Computed values

At the r²SCAN level, the (010) surface of ScTaO4 (space group C2/c) (t_film = 5.4 Å) shows a surface energy of 1.26 J/m².

According to r²SCAN, the (100) surface of IrCuAl4 (space group I422) (t_film = 9.0 Å) (remark: doubtful: it includes the strain energy of another functional's geometry) has a surface energy of 1.65 J/m².

According to GGA-PBEsol, the (110) surface of SrB6 (space group Pm-3m) (t_film = 8.9 Å) has a surface energy of 3.04 J/m².

According to MACE-MPA-0 (machine-learned potential), the (11-20) surface of SnSi3C4 (space group P3m1) (8.0 Å film) has a surface energy of 1.71 J/m².

At the MACE-MPA-0 (machine-learned potential) level, the (100) surface of IrPtGeSi (space group Pmn2_1) (t_film = 3.6 Å) shows a surface energy of 1.00 J/m².

At the PBEsol+D3 level, the (100) surface of InGaAlN3 (space group P2_1) (t_film = 9.8 Å) (remark: doubtful: it includes the strain energy of another functional's geometry) shows a surface energy of 2.20 J/m².

According to rigid-ion Morse (force field), the (001) surface of clinopyroxene MgGeO3 (t_film = 10.2 Å) has a surface energy of 1.43 J/m².

According to GGA-PBE, the (110) surface of MoC (space group F-43m) (t_film = 11.5 Å) (remark: doubtful: it includes the strain energy of another functional's geometry) has a surface energy of 1.74 J/m².

At the r²SCAN level, the (001) surface of simple cubic Ge (space group Pm-3m) (16.3 Å film) shows a surface energy of 0.43 J/m². In the lab, Ge (Fd-3m) shows a surface energy of 1.06 J/m² ({111} implied).

At the DFT-LDA level, the (100) surface of MgPb (space group Pmma) (t_film = 16.0 Å) (remark: doubtful: it includes the strain energy of another functional's geometry) shows a surface energy of 0.52 J/m².

At the PET-OMat-S (machine-learned potential) level, the (11-20) surface of CoAl (space group R-3m) (t_film = 9.4 Å) shows a surface energy of 1.86 J/m².

According to SevenNet-l3i5+D3(BJ) (machine-learned potential), the (100) surface of BaLiTeF (space group P4/nmm) (t_film = 4.5 Å) has a surface energy of 0.59 J/m².

At the PET-OMat-S (machine-learned potential) level, the (001) surface of Nb4N5 (space group I4/m) (t_film = 8.6 Å) shows a surface energy of 1.08 J/m².

At the MACE-MPA-0 (machine-learned potential) level, the (11-20) surface of CdMnTe2 (space group P3m1) (4.5 Å film) (remark: not the ground state) shows a surface energy of 0.23 J/m².

At the r²SCAN level, the (111) surface of YB6 (space group Pm-3m) (9.3 Å film) shows a surface energy of 1.39 J/m².

According to GGA-PBEsol, the (11-20) surface of Cs4CdAsP (space group R3m) (t_film = 6.2 Å) has a surface energy of 0.17 J/m².